Simulation summary

a-InGaZnO (In:Ga:Zn = 2:1:1), H atom (neighbours In at 1.74 Å (which has 4 O); nearest O at 2.84 and 2.90 Å) at an O vacancy holding one H (charge +1; as H on metal; the missing O was bonded to 1 In and 2 Ga; nearest metals In at 1.9 Å, Ga at 2.4 Å, Ga at 2.7 Å, Zn at 3.2 Å and Zn at 3.3 Å) | HSE06 on r2SCAN geometries (remark: such values missed their lab check, which had only other elements; a learned potential made the glass) | C_Q(²H): 0.065 MHz | quadrupole asymmetry parameter η: 0.10
a-InZnO (In:Zn = 1:3), H atom (neighbours Zn at 1.61 Å (which has 3 O), Zn at 1.92 Å (4 O); nearest O at 2.67 and 2.70 Å) at interstitial H (charge -1; as H on metal; nearest metals Zn at 1.6 Å, Zn at 1.9 Å, In at 2.7 Å, Zn at 2.9 Å and Zn at 2.9 Å) | r²SCAN (remark: such values missed their lab check, which had only other elements; a learned potential made the glass; usually not the lowest form at this charge; includes a lasting rearrangement of the glass) | C_Q(²H): 0.050 MHz | quadrupole asymmetry parameter η: 0.45
non-crystalline InGaZnO4, H atom (of a hydroxyl; nearest O at 0.987 and 1.95 Å; its O has Zn at 2.03 Å (which has 3 O), In at 2.26 Å (5 O), In at 2.27 Å (6 O)) at an O vacancy holding two H (charge +2; as one H on metal and a hydroxyl; the missing O was bonded to 3 In and 1 Zn; nearest metals In at 1.8 Å, Zn at 2.0 Å, In at 2.4 Å, In at 2.6 Å and Ga at 3.5 Å) | r²SCAN (remark: such values missed their lab check, which had only other elements; a learned potential made the glass; includes a lasting rearrangement of the glass) | C_Q(²H): 0.236 MHz | quadrupole asymmetry parameter η: 0.01
non-crystalline In2O3, H atom (neighbours In at 1.84 Å (which has 5 O), In at 2.20 Å (3 O); nearest O at 2.62 and 2.73 Å) at an O vacancy holding two H (charge 0; as two H on metals; the missing O was bonded to 4 In; nearest metals In at 2.0 Å, In at 2.1 Å, In at 2.9 Å, In at 3.2 Å and In at 3.6 Å) | r²SCAN (remark: such values missed their lab check, which had only other elements; a learned potential made the glass; the structure isn't a minimum in HSE06) | C_Q(²H): 0.045 MHz | quadrupole asymmetry parameter η: 0.26
amorphous In-Ga-Zn oxide (In:Ga:Zn = 1:1:2), H atom (of a hydroxyl; nearest O at 0.986 and 2.01 Å; its O has Zn at 1.97 Å (which has 4 O), Zn at 2.05 Å (4 O), In at 2.31 Å (5 O)) at interstitial H (charge -1; as a hydroxyl; nearest metals Zn at 2.4 Å, Zn at 2.4 Å, Zn at 2.5 Å, Ga at 2.8 Å and In at 3.0 Å) | r²SCAN (remark: such values missed their lab check, which had only other elements; a learned potential made the glass; it may ionize in a larger cell; metals trap two of the electrons, and in HSE06 such forms are almost never as stable as charge +1) | C_Q(²H): 0.238 MHz | quadrupole asymmetry parameter η: 0.03
a-InZnO (In:Zn = 1:1), H atom (neighbours In at 1.85 Å (which has 4 O), Zn at 1.86 Å (4 O); nearest O at 2.72 and 2.80 Å) at an O vacancy holding two H (charge +2; as one H on metal and a hydroxyl; the missing O was bonded to 2 In and 1 Zn; nearest metals Zn at 1.9 Å, In at 2.0 Å, In at 2.3 Å, In at 3.2 Å and In at 3.4 Å) | HSE06 on r2SCAN geometries (remark: such values missed their lab check, which had only other elements; a learned potential made the glass) | C_Q(²H): 0.050 MHz | quadrupole asymmetry parameter η: 0.50
a-InGaZnO (In:Ga:Zn = 2:1:2), H atom (of a hydroxyl; nearest O at 1.004 and 1.65 Å; its O has Zn at 1.96 Å (which has 3 O), Ga at 1.96 Å (5 O), Zn at 2.24 Å (5 O)) at interstitial H (charge -1; as a hydroxyl; nearest metals Ga at 2.4 Å, Zn at 2.4 Å, Zn at 2.6 Å, Zn at 2.7 Å and Zn at 2.9 Å) | r²SCAN (remark: such values missed their lab check, which had only other elements; a learned potential made the glass; metals trap two of the electrons, and in HSE06 such forms are almost never as stable as charge +1; includes a lasting rearrangement of the glass) | C_Q(²H): 0.183 MHz | quadrupole asymmetry parameter η: 0.08
a-GaZnO (Ga:Zn = 1:2), H atom (of a hydroxyl; nearest O at 1.033 and 1.43 Å; its O has Zn at 1.98 Å (which has 3 O), Zn at 2.05 Å (5 O), Ga at 2.26 Å (4 O)) at interstitial H (charge -1; as a hydroxyl; nearest metals Zn at 2.3 Å, Zn at 2.4 Å, Ga at 2.6 Å, Ga at 2.6 Å and Ga at 2.9 Å) | r²SCAN (remark: such values missed their lab check, which had only other elements; a learned potential made the glass; metals trap two of the electrons, and in HSE06 such forms are almost never as stable as charge +1) | C_Q(²H): 0.131 MHz | quadrupole asymmetry parameter η: 0.05
a-InGaZnO (In:Ga:Zn = 3:1:1), H atom (of a hydroxyl; nearest O at 1.000 and 1.65 Å; its O has Zn at 1.99 Å (which has 4 O), In at 2.13 Å (5 O), Zn at 2.41 Å (5 O)) at interstitial H (charge +1; as a hydroxyl; nearest metals Zn at 2.4 Å, Zn at 2.4 Å, In at 2.6 Å, Zn at 2.8 Å and Zn at 2.9 Å) | LAK on r2SCAN geometries (remark: such values missed their lab check, which had only other elements; a learned potential made the glass) | C_Q(²H): 0.191 MHz | quadrupole asymmetry parameter η: 0.04
a-InGaO (In:Ga = 1:1), H atom (neighbours Ga at 1.56 Å (which has 3 O), Ga at 2.08 Å (4 O); nearest O at 2.39 and 2.51 Å) at an O vacancy holding one H (charge +1; as H on metal; the missing O was bonded to 2 In and 2 Ga; nearest metals In at 2.2 Å, Ga at 2.4 Å, Ga at 2.4 Å, In at 2.8 Å and Ga at 3.4 Å) | r²SCAN (remark: such values missed their lab check, which had only other elements; a learned potential made the glass) | C_Q(²H): 0.076 MHz | quadrupole asymmetry parameter η: 0.20
a-InZnO (In:Zn = 1:5), H atom (of a hydroxyl; nearest O at 0.970 and 2.47 Å; its O has Zn at 2.06 Å (which has 4 O), Zn at 2.07 Å (4 O), Zn at 2.09 Å (4 O)) at interstitial H (charge +1; as a hydroxyl; nearest metals Zn at 2.4 Å, Zn at 2.5 Å, Zn at 2.5 Å, Zn at 2.6 Å and Zn at 2.7 Å) | HSE06 on r2SCAN geometries (remark: such values missed their lab check, which had only other elements; a learned potential made the glass; includes a lasting rearrangement of the glass) | C_Q(²H): 0.294 MHz | quadrupole asymmetry parameter η: 0.04
a-InGaZnO (In:Ga:Zn = 1:2:1), H atom (neighbours Zn at 1.64 Å (which has 3 O), Zn at 1.69 Å (3 O); nearest O at 2.91 and 2.92 Å) at an O vacancy holding two H (charge 0; as two H on metals; the missing O was bonded to 1 Ga and 3 Zn; nearest metals Zn at 1.7 Å, Zn at 1.9 Å, Zn at 1.9 Å, Ga at 2.4 Å and In at 3.5 Å) | LAK on r2SCAN geometries (remark: such values missed their lab check, which had only other elements; a learned potential made the glass; includes a lasting rearrangement of the glass) | C_Q(²H): 0.062 MHz | quadrupole asymmetry parameter η: 0.48
a-InGaO (In:Ga = 3:1), H atom (of a hydroxyl; nearest O at 0.989 and 1.89 Å; its O has Ga at 2.12 Å (which has 5 O), In at 2.23 Å (5 O), In at 2.25 Å (5 O)) at interstitial H (charge +1; as a hydroxyl; nearest metals In at 2.4 Å, Ga at 2.6 Å, In at 2.7 Å, In at 2.9 Å and Ga at 3.2 Å) | HSE06 on r2SCAN geometries (remark: such values missed their lab check, which had only other elements; a learned potential made the glass) | C_Q(²H): 0.231 MHz | quadrupole asymmetry parameter η: 0.03
amorphous Ga2O3, H atom (neighbours Ga at 1.54 Å (which has 3 O); nearest O at 2.81 and 2.85 Å) at an O vacancy holding one H (charge +1; as H on metal; the missing O was bonded to 3 Ga; nearest metals Ga at 1.7 Å, Ga at 2.5 Å, Ga at 2.6 Å, Ga at 3.6 Å and Ga at 3.6 Å) | LAK on r2SCAN geometries (remark: such values missed their lab check, which had only other elements; a learned potential made the glass; includes a lasting rearrangement of the glass) | C_Q(²H): 0.083 MHz | quadrupole asymmetry parameter η: 0.03
amorphous In-Ga-Zn oxide (In:Ga:Zn = 10:1:1), H atom (of a hydroxyl; nearest O at 1.037 and 1.43 Å; its O has In at 2.10 Å (which has 6 O), In at 2.20 Å (6 O), In at 2.27 Å (6 O)) at interstitial H (charge +1; as a hydroxyl; nearest metals In at 2.5 Å, In at 2.6 Å, In at 2.8 Å, In at 2.9 Å and In at 2.9 Å) | HSE06 on r2SCAN geometries (remark: such values missed their lab check, which had only other elements; a learned potential made the glass; the structure isn't a minimum in HSE06; includes a lasting rearrangement of the glass) | C_Q(²H): 0.120 MHz | quadrupole asymmetry parameter η: 0.15
a-InGaZnO (In:Ga:Zn = 4:1:1), H atom (of a hydroxyl; nearest O at 1.015 and 1.57 Å; its O has Zn at 2.05 Å (which has 4 O), In at 2.16 Å (6 O), In at 2.16 Å (6 O)) at interstitial H (charge +1; as a hydroxyl; nearest metals Zn at 2.2 Å, Zn at 2.3 Å, In at 2.7 Å, In at 2.7 Å and In at 2.8 Å) | LAK on r2SCAN geometries (remark: such values missed their lab check, which had only other elements; a learned potential made the glass; includes a lasting rearrangement of the glass) | C_Q(²H): 0.157 MHz | quadrupole asymmetry parameter η: 0.06